{"formula": "aqueous conversion of [VO(C4H4O6)(OH)(H2O)2] (distorted octahedral, singlet, ligand bound by 1 alcohol O and 1 carboxyl O, protonated at alcohol O and carboxyl O) to [VO(C4H4O6)(OH)(H2O)] (octahedral, singlet, ligand bound by 1 alcohol O, 1 alcohol OH and 1 carboxyl O, protonated at carboxyl O and coordinated alcohol O)", "case": "balanced by liquid water; ligand, in any protonation state: L-tartrate", "xc": "LC-ωPBE-D3(BJ)/SMD//B3LYP-D4 with no outer waters", "remark": "not checked against measurements", "standard Gibbs energy change at 25 °C [kJ/mol]": 1.3}
{"formula": "aqueous conversion of [CoCl4(OH)]²⁻ (trigonal bipyramidal, quintet) to [CoCl4(OH)(H2O)]²⁻ (octahedral, singlet)", "case": "balanced by liquid water", "xc": "ωB97M-V/SMD//B3LYP-D4 with 12 explicit outer waters and a learned potential's vibrations", "remark": "not checked against measurements; unsure by about 10 kJ/mol", "standard Gibbs energy change at 25 °C [kJ/mol]": 11.0}
{"formula": "aqueous conversion of [Co(C5H7O2)2(H2O)2] (octahedral, quartet, ligand bound by 4 carbonyl O) to [Co(C5H7O2)2] (tetrahedral, quartet, ligand bound by 4 carbonyl O)", "case": "balanced by liquid water; ligand, in any protonation state: acetylacetonate", "xc": "PBE0-D3(BJ)/SMD//B3LYP-D4 with no outer waters", "remark": "not checked against measurements", "standard Gibbs energy change at 25 °C [kJ/mol]": -0.1}
{"formula": "the aqueous conversion of [Zn(C6H15NO3)(H2O)2]²⁺ (distorted octahedral, singlet, ligand bound by 3 alcohol OH and 1 amine N, protonated at coordinated alcohol O ×3) to [Zn(C6H15NO3)(H2O)3]²⁺ (octahedral, singlet, ligand bound by 2 alcohol OH and 1 amine N, protonated at alcohol O and coordinated alcohol O ×2)", "case": "balanced by liquid water; ligand, in any protonation state: triethanolamine", "xc": "ωB97M-V/SMD//B3LYP-D4 with no outer waters", "remark": "not checked against measurements", "standard Gibbs energy change at 25 °C [kJ/mol]": 10.0}
{"formula": "aqueous conversion of [Ba(H2PO4)(H2O)8]⁺ (capped square antiprismatic, singlet, ligand bound by 1 phosphoryl O, protonated at phosphoryl O ×2) to [Ba(H2PO4)(H2O)7]⁺ (dodecahedral, singlet, ligand bound by 1 phosphoryl OH, protonated at coordinated phosphoryl O and phosphoryl O)", "case": "balanced by liquid water; ligand, in any protonation state: phosphate", "xc": "PBE0-D3(BJ)/SMD//B3LYP-D4 with no outer waters", "remark": "not checked against measurements", "standard Gibbs energy change at 25 °C [kJ/mol]": -11.8}
{"formula": "aqueous conversion of [Ce(C6H5O3)(H2O)6]²⁺ (dodecahedral, doublet, ligand bound by 1 carbonyl O and 1 phenolic O) to [Ce(C6H5O3)(H2O)7]²⁺ (capped square antiprismatic, doublet, ligand bound by 1 carbonyl O and 1 phenolic O)", "case": "balanced by liquid water; ligand, in any protonation state: maltolate", "xc": "LC-ωPBE-D3(BJ)/SMD//B3LYP-D4 with no outer waters", "remark": "not checked against measurements", "standard Gibbs energy change at 25 °C [kJ/mol]": 9.7}
{"formula": "aqueous conversion of [Y(NH2O)(H2O)6]²⁺ (distorted dodecahedral, singlet, ligand bound by 1 O on N and 1 amine N) to [Y(NH2OH)(OH)(H2O)5]²⁺ (capped octahedral, singlet, ligand bound by 1 O on N, protonated at amine N)", "case": "balanced by liquid water; ligand, in any protonation state: hydroxylamine", "xc": "r²SCAN-D4/SMD//B3LYP-D4 with no outer waters", "remark": "not checked against measurements", "standard Gibbs energy change at 25 °C [kJ/mol]": 3.8}
{"formula": "aqueous conversion of [Zn(C3H4N2)2(OH)(H2O)2]⁺ (trigonal bipyramidal, singlet, ligand bound by 2 ring N, protonated at ring N ×2) to [Zn(C3H4N2)2(OH)(H2O)]⁺ (tetrahedral, singlet, ligand bound by 2 ring N, protonated at ring N ×2)", "case": "balanced by liquid water; ligand, in any protonation state: pyrazole", "xc": "ωB97M-V/SMD//B3LYP-D4 with no outer waters", "remark": "not checked against measurements", "standard Gibbs energy change at 25 °C [kJ/mol]": -5.6}
{"formula": "aqueous conversion of [Cr(C6H4O2)2(H2O)2]⁻ (octahedral, quartet, ligand bound by 4 phenolic O) to [Cr(C6H4O2)(C6H5O2)(OH)(H2O)2]⁻ (octahedral, quartet, ligand bound by 3 phenolic O, protonated at phenolic O)", "case": "balanced by liquid water; ligand, in any protonation state: catecholate", "xc": "PBE0-D3(BJ)/SMD//B3LYP-D4 with no outer waters", "remark": "not checked against measurements", "standard Gibbs energy change at 25 °C [kJ/mol]": 33.4}
{"formula": "the aqueous conversion of [TiCl(OH)3(H2O)2]⁻ (distorted octahedral, doublet) to [TiCl(OH)3(H2O)]⁻ (trigonal bipyramidal, doublet)", "case": "balanced by liquid water", "xc": "PBE0-D3(BJ)/SMD//B3LYP-D4 with no outer waters", "remark": "not checked against measurements", "standard Gibbs energy change at 25 °C [kJ/mol]": -14.6}
{"formula": "aqueous conversion of [VF3(OH)(H2O)2]⁻ (distorted octahedral, triplet) to [VF3(OH)(H2O)]⁻ (trigonal bipyramidal, triplet)", "case": "balanced by liquid water", "xc": "ωB97M-V/SMD//B3LYP-D4 with no outer waters", "remark": "not checked against measurements", "standard Gibbs energy change at 25 °C [kJ/mol]": -3.8}
{"formula": "aqueous conversion of [Zr(C5H7O2)2(OH)2] (distorted octahedral, singlet, ligand bound by 4 carbonyl O) to [Zr(C5H7O2)2(OH)2(H2O)] (pentagonal bipyramidal, singlet, ligand bound by 4 carbonyl O)", "case": "balanced by liquid water; ligand, in any protonation state: acetylacetonate", "xc": "LC-ωPBE-D3(BJ)/SMD//B3LYP-D4 with no outer waters", "remark": "not checked against measurements", "standard Gibbs energy change at 25 °C [kJ/mol]": 20.5}
{"formula": "aqueous conversion of [Ge(C3H2O4)2(OH)(H2O)]⁻ (octahedral, singlet, ligand bound by 4 carboxyl O) to [Ge(C3H2O4)(C3H3O4)(OH)2]⁻ (trigonal bipyramidal, singlet, ligand bound by 3 carboxyl O, protonated at carboxyl O)", "case": "balanced by liquid water; ligand, in any protonation state: malonate", "xc": "ωB97M-V/SMD//B3LYP-D4 with 12 explicit outer waters and a learned potential's vibrations", "remark": "not checked against measurements; unsure by about 10 kJ/mol", "standard Gibbs energy change at 25 °C [kJ/mol]": 37.0}
{"formula": "aqueous conversion of [Y(C5H7O2)(OH)(H2O)5]⁺ (square antiprismatic, singlet, ligand bound by 2 carbonyl O) to [Y(C5H7O2)(OH)(H2O)3]⁺ (octahedral, singlet, ligand bound by 2 carbonyl O)", "case": "balanced by liquid water; ligand, in any protonation state: acetylacetonate", "xc": "ωB97M-V/SMD//B3LYP-D4 with no outer waters", "remark": "not checked against measurements", "standard Gibbs energy change at 25 °C [kJ/mol]": 8.8}
{"formula": "aqueous conversion of [WO(C6H4O2)(C6H5O2)2] (distorted octahedral, singlet, ligand bound by 4 phenolic O and 1 phenolic OH, protonated at coordinated phenolic O and phenolic O) to [WO(C6H4O2)(C6H5O2)2(H2O)] (octahedral, singlet, ligand bound by 4 phenolic O, protonated at phenolic O ×2)", "case": "balanced by liquid water; ligand, in any protonation state: catecholate", "xc": "LC-ωPBE-D3(BJ)/SMD//B3LYP-D4 with no outer waters", "remark": "not checked against measurements", "standard Gibbs energy change at 25 °C [kJ/mol]": 19.2}
{"formula": "aqueous conversion of [Ba(C2O4)(H2O)8] (tricapped trigonal prismatic, singlet, ligand bound by 1 carboxyl O) to [Ba(C2O4)(H2O)5] (pentagonal bipyramidal, singlet, ligand bound by 2 carboxyl O)", "case": "balanced by liquid water; ligand, in any protonation state: oxalate", "xc": "PBE0-D3(BJ)/SMD//B3LYP-D4 with no outer waters", "remark": "not checked against measurements", "standard Gibbs energy change at 25 °C [kJ/mol]": -15.5}
{"formula": "the aqueous conversion of [Ru(C6H5O7)(OH)(H2O)2] (octahedral, triplet, ligand bound by 1 alcohol O and 2 carboxyl O, protonated at carboxyl O) to [Ru(C6H6O7)(OH)2(H2O)] (trigonal bipyramidal, singlet, ligand bound by 1 alcohol O and 1 carboxyl O, protonated at carboxyl O ×2)", "case": "balanced by liquid water; ligand, in any protonation state: citrate", "xc": "LC-ωPBE-D3(BJ)/SMD//B3LYP-D4 with no outer waters", "remark": "not checked against measurements", "standard Gibbs energy change at 25 °C [kJ/mol]": 26.5}
{"formula": "aqueous conversion of [La(C2O4)2(H2O)4]⁻ (dodecahedral, singlet, ligand bound by 4 carboxyl O) to [La(C2O4)2(H2O)5]⁻ (square antiprismatic, singlet, ligand bound by 3 carboxyl O)", "case": "balanced by liquid water; ligand, in any protonation state: oxalate", "xc": "LC-ωPBE-D3(BJ)/SMD//B3LYP-D4 with no outer waters", "remark": "not checked against measurements", "standard Gibbs energy change at 25 °C [kJ/mol]": 21.8}
{"formula": "aqueous conversion of [In(CH2N5)2(OH)(H2O)3] (distorted octahedral, singlet, ligand bound by 2 ring N) to [In(CH2N5)(CH3N5)(OH)2(H2O)2] (octahedral, singlet, ligand bound by 2 ring N, protonated at ring N)", "case": "balanced by liquid water; ligand, in any protonation state: 5-aminotetrazolate", "xc": "r²SCAN-D4/SMD//B3LYP-D4 with no outer waters", "remark": "not checked against measurements", "standard Gibbs energy change at 25 °C [kJ/mol]": -6.6}
{"formula": "the aqueous conversion of [Ti(C2O4)(H2O)4]⁺ (octahedral, doublet, ligand bound by 2 carboxyl O) to [Ti(C2HO4)(OH)(H2O)4]⁺ (octahedral, doublet, ligand bound by 1 carboxyl O, protonated at carboxyl O)", "case": "balanced by liquid water; ligand, in any protonation state: oxalate", "xc": "LC-ωPBE-D3(BJ)/SMD//B3LYP-D4 with no outer waters", "remark": "not checked against measurements", "standard Gibbs energy change at 25 °C [kJ/mol]": 32.3}
{"formula": "aqueous conversion of [Zr(C9H6NO)(OH)(H2O)4]²⁺ (distorted pentagonal bipyramidal, singlet, ligand bound by 1 phenolic O and 1 ring N) to [Zr(C9H7NO)(OH)2(H2O)3]²⁺ (octahedral, singlet, ligand bound by 1 phenolic O, protonated at ring N)", "case": "balanced by liquid water; ligand, in any protonation state: 8-hydroxyquinolinate", "xc": "r²SCAN-D4/SMD//B3LYP-D4 with no outer waters", "remark": "not checked against measurements", "standard Gibbs energy change at 25 °C [kJ/mol]": -5.4}
{"formula": "aqueous conversion of [Bi(NO3)(OH)(H2O)5]⁺ (distorted pentagonal bipyramidal, singlet, ligand bound by 1 O) to [Bi(NO3)(OH)(H2O)3]⁺ (square pyramidal, singlet, ligand bound by 1 O)", "case": "balanced by liquid water; ligand, in any protonation state: nitrate", "xc": "ωB97M-V/SMD//B3LYP-D4 with no outer waters", "remark": "not checked against measurements", "standard Gibbs energy change at 25 °C [kJ/mol]": -7.5}
{"formula": "aqueous conversion of [Ru(C3H2O4)2(OH)(H2O)]²⁻ (octahedral, doublet, ligand bound by 4 carboxyl O) to [Ru(C3H2O4)2(OH)(H2O)2]²⁻ (octahedral, doublet, ligand bound by 3 carboxyl O)", "case": "balanced by liquid water; ligand, in any protonation state: malonate", "xc": "ωB97M-V/SMD//B3LYP-D4 with no outer waters", "remark": "not checked against measurements", "standard Gibbs energy change at 25 °C [kJ/mol]": 27.7}
{"formula": "the aqueous conversion of [Sn(C2H3O2)2(OH)2(H2O)2] (octahedral, singlet, ligand bound by 2 carboxyl O) to [Sn(C2H3O2)2(OH)2] (octahedral, singlet, ligand bound by 4 carboxyl O)", "case": "balanced by liquid water; ligand, in any protonation state: acetate", "xc": "LC-ωPBE-D3(BJ)/SMD//B3LYP-D4 with no outer waters", "remark": "not checked against measurements", "standard Gibbs energy change at 25 °C [kJ/mol]": -8.8}
{"formula": "aqueous conversion of [Sr(C4H5O6)(H2O)7]⁺ (dodecahedral, singlet, ligand bound by 1 carboxyl O, protonated at alcohol O ×2 and carboxyl O) to [Sr(C4H5O6)(H2O)5]⁺ (dodecahedral, singlet, ligand bound by 2 alcohol OH and 1 carboxyl O, protonated at carboxyl O and coordinated alcohol O ×2)", "case": "balanced by liquid water; ligand, in any protonation state: L-tartrate", "xc": "PBE0-D3(BJ)/SMD//B3LYP-D4 with no outer waters", "remark": "not checked against measurements", "standard Gibbs energy change at 25 °C [kJ/mol]": 9.2}
{"formula": "the aqueous conversion of [Hg(C2H3O2)2(H2O)2] (distorted seesaw, singlet, ligand bound by 2 carboxyl O) to [Hg(C2H3O2)2(H2O)] (T-shaped, singlet, ligand bound by 2 carboxyl O)", "case": "balanced by liquid water; ligand, in any protonation state: acetate", "xc": "ωB97M-V/SMD//B3LYP-D4 with no outer waters", "remark": "not checked against measurements", "standard Gibbs energy change at 25 °C [kJ/mol]": -8.2}
{"formula": "aqueous conversion of [Nb(O2)3(H2O)2]⁻ (roughly dodecahedral, singlet, ligand bound by 6 O) to [Nb(O2)3(H2O)]⁻ (capped octahedral, singlet, ligand bound by 6 O)", "case": "balanced by liquid water; ligand, in any protonation state: peroxide", "xc": "r²SCAN-D4/SMD//B3LYP-D4 with no outer waters", "remark": "not checked against measurements", "standard Gibbs energy change at 25 °C [kJ/mol]": -7.3}
{"formula": "aqueous conversion of [Ca(C4H5O6)(H2O)7]⁺ (square antiprismatic, singlet, ligand bound by 1 carboxyl O, protonated at alcohol O ×2 and carboxyl O) to [Ca(C4H5O6)(H2O)4]⁺ (capped trigonal prismatic, singlet, ligand bound by 1 alcohol OH and 2 carboxyl O, protonated at alcohol O, carboxyl O and coordinated alcohol O)", "case": "balanced by liquid water; ligand, in any protonation state: L-tartrate", "xc": "r²SCAN-D4/SMD//B3LYP-D4 with no outer waters", "remark": "not checked against measurements", "standard Gibbs energy change at 25 °C [kJ/mol]": -5.2}
{"formula": "aqueous conversion of [Ga(C6H19N4)(OH)(H2O)2]³⁺ (octahedral, singlet, ligand bound by 3 amine N, protonated at amine N) to [Ga(C6H18N4)(H2O)2]³⁺ (octahedral, singlet, ligand bound by 4 amine N)", "case": "balanced by liquid water; ligand, in any protonation state: triethylenetetramine", "xc": "r²SCAN-D4/SMD//B3LYP-D4 with no outer waters", "remark": "not checked against measurements", "standard Gibbs energy change at 25 °C [kJ/mol]": 7.7}
{"formula": "aqueous conversion of [Hf(C2O4)2(OH)(H2O)2]⁻ (pentagonal bipyramidal, singlet, ligand bound by 4 carboxyl O) to [Hf(C2O4)2(OH)(H2O)3]⁻ (dodecahedral, singlet, ligand bound by 4 carboxyl O)", "case": "balanced by liquid water; ligand, in any protonation state: oxalate", "xc": "PBE0-D3(BJ)/SMD//B3LYP-D4 with no outer waters", "remark": "not checked against measurements", "standard Gibbs energy change at 25 °C [kJ/mol]": 30.7}
{"formula": "the aqueous conversion of [Ce(C2H6O7P2)(OH)(H2O)5]⁺ (dodecahedral, singlet, ligand bound by 2 phosphoryl O, protonated at alcohol O and phosphoryl O ×2) to [Ce(C2H5O7P2)(H2O)7]⁺ (tricapped trigonal prismatic, singlet, ligand bound by 2 phosphoryl O, protonated at alcohol O and phosphoryl O)", "case": "balanced by liquid water; ligand, in any protonation state: 1-hydroxyethane-1,1-diphosphonate", "xc": "r²SCAN-D4/SMD//B3LYP-D4 with no outer waters", "remark": "not checked against measurements", "standard Gibbs energy change at 25 °C [kJ/mol]": 9.7}
{"formula": "aqueous conversion of [MoO2(C2HO4)(C2H2O4)(C2O4)]⁻ (distorted octahedral, singlet, ligand bound by 4 carboxyl O, protonated at carboxyl O ×3) to [MoO2(C2HO4)3]⁻ (octahedral, singlet, ligand bound by 4 carboxyl O, protonated at carboxyl O ×3)", "case": "balanced by liquid water; ligand, in any protonation state: oxalate", "xc": "PBE0-D3(BJ)/SMD//B3LYP-D4 with no outer waters", "remark": "not checked against measurements", "standard Gibbs energy change at 25 °C [kJ/mol]": 3.7}